Calculated properties

| Formula | Theory | Remark | Result |
|---|---|---|---|
| Na adatom defect in free-standing monolayer MoS2 (2H phase) | HSE06 hybrid DFT | depends on the cell's size; not checked against measurements | E_f(q = 0), μ_Na = μ(bcc Na) -0.18 eV |
| substitutional Rh on the W site in freestanding 2H-WSe2 monolayer | r2SCAN+rVV10 | a lower bound, as the guest's own compounds aren't counted; not checked against measurements | E^f(q = 0) at the W-rich limit, Rh chemical potential set by bulk fcc Rh 2.80 eV; E^f(q = 0) at the Se-rich limit, Rh chemical potential set by bulk fcc Rh 1.18 eV |